First-principles data

optB88-vdW//rev-vdW-DF2 gives the dissociation of an adsorbed C6 chain into CCCC* and C2* on the Ru(0001) surface (chain-C6: a chain of bare carbon atoms) (remark: the same calculation in rev-vdW-DF2 missed its lab check) an activation energy from the adsorbed reactant of 1.36 eV.
rev-vdW-DF2 gives the reaction Mo(cyclo[CCHCHCHCHCH])* → Mo* + cyclo[CCHCHCHCHCH]* on Mo(321) precovered with 7.2 C per nm² (1.11 nm² cell) (remark: this method missed its lab check on clean surfaces' barriers; the surface itself rearranges; the layer rearranges into a higher form than its reference, and a lower one may exist; the barrier may be far too high, as the path may not begin at the reactant's lowest pose) an activation energy from the adsorbed reactant of 1.54 eV and a reverse activation barrier from the separately adsorbed products of 1.71 eV.